{"compound": "Si2BGe", "space_group": "C2/m", "system": "keeping the Si2CGe lattice", "method": "r²SCAN", "remark": "doubtful: a label or description may not fit the structure that was computed", "average distance from each atom to its closest neighbor [Å]": 2.101, "average distance from the B site to its 4 nearest neighbors [Å]": 1.976}
{"compound": "Na3SbCo2O6", "space_group": "C2/m", "system": "spin spiral with a rotation angle of 120°", "method": "PBEsol", "average distance from each atom to its closest neighbor [Å]": 2.114}
{"compound": "VH4", "space_group": "C2/c", "system": "keeping the SnH4 lattice", "method": "rev-vdW-DF2", "average distance from each atom to its closest neighbor [Å]": 1.661, "average distance from the V site to its 4 nearest neighbors [Å]": 1.661}
{"compound": "2H-WTe2", "space_group": "P63/mmc", "system": "keeping the ReTe2 lattice", "method": "r²SCAN+rVV10", "average distance from each atom to its closest neighbor [Å]": 2.750, "average distance from the W site to its 6 nearest neighbors [Å]": 2.750}
{"compound": "Ti8Ge", "space_group": "I4/mmm", "system": "under uniaxial strain of +2% in the [110] direction, other dimensions fixed", "method": "r²SCAN", "average distance from each atom to its closest neighbor [Å]": 2.842, "distance from germanium to the closest atom in its first coordination shell [Å]": 2.825, "first-shell Ge bond distance (max.) [Å]": 2.934}
{"compound": "TiTe", "space_group": "I41md", "system": "keeping the HfTe lattice", "method": "r²SCAN", "average distance from each atom to its closest neighbor [Å]": 2.881, "average distance from the Ti site to its 6 nearest neighbors [Å]": 2.888}
{"compound": "NdNi4Cu", "space_group": "Cmmm", "system": "+1.5% biaxial strain in the (001) plane, other dimensions held", "method": "PBEsol", "average distance from each atom to its closest neighbor [Å]": 2.485, "first-shell Nd bond distance (max.) [Å]": 3.166}
{"compound": "AsTe", "space_group": "Fm-3m", "system": "+2.4% [001]/[110] shear strain", "method": "r²SCAN", "average distance from each atom to its closest neighbor [Å]": 2.952, "distance from arsenic to the closest atom in its first coordination shell [Å]": 2.952, "first-shell As bond distance (max.) [Å]": 2.952}
{"compound": "HfTi2SiO8", "space_group": "Immm", "system": "on the lattice of HfSn2SiO8", "method": "r²SCAN", "average distance from each atom to its closest neighbor [Å]": 1.921, "average distance from the Ti site to its 6 nearest neighbors [Å]": 2.018}
{"compound": "Pt5Li", "space_group": "P4/mmm", "system": "keeping the Pt5Cu lattice", "method": "r²SCAN", "average distance from each atom to its closest neighbor [Å]": 2.706, "average distance from the Li site to its 12 nearest neighbors [Å]": 2.686}
{"compound": "CdCuAs", "space_group": "I41md", "system": "keeping the CaCuAs lattice", "method": "r²SCAN", "average distance from each atom to its closest neighbor [Å]": 2.507, "average distance from the Cd site to its 12 nearest neighbors [Å]": 3.171}
{"compound": "FeBi2F8", "space_group": "C2/m", "system": "under biaxial strain of +1.5% in the (001) plane, other dimensions fixed", "method": "HSE06", "average distance from each atom to its closest neighbor [Å]": 2.114, "distance from bismuth to the closest atom in its first coordination shell [Å]": 2.135, "first-shell Bi bond distance (max.) [Å]": 2.892}
{"compound": "AlCo", "space_group": "Pnma", "system": "keeping the TiCo lattice", "method": "r²SCAN", "average distance from each atom to its closest neighbor [Å]": 2.434, "average distance from the Al site to its 11 nearest neighbors [Å]": 2.650}
{"compound": "Sc2CF2", "space_group": "R-3m", "system": "+2.25% [11-20]/[0001] shear strain", "method": "r²SCAN+D3(BJ)", "average distance from each atom to its closest neighbor [Å]": 2.208, "distance from carbon to the closest atom in its first coordination shell [Å]": 2.269, "first-shell C bond distance (max.) [Å]": 2.271}
{"compound": "SnGeAs4Se8", "system": "sheet", "method": "PBEsol", "average distance from each atom to its closest neighbor [Å]": 2.617, "thickness d from the bottommost to the topmost atom [Å]": 10.03, "lattice parameter along the a axis [Å]": 3.814, "lattice parameter b [Å]": 6.616, "average distance from the As site to its 6 nearest neighbors [Å]": 2.712}
{"compound": "ScYSe3", "space_group": "P21/m", "system": "keeping the ScBiSe3 lattice", "method": "PBEsol", "average distance from each atom to its closest neighbor [Å]": 2.695, "average distance from the Y site to its 6 nearest neighbors [Å]": 2.879}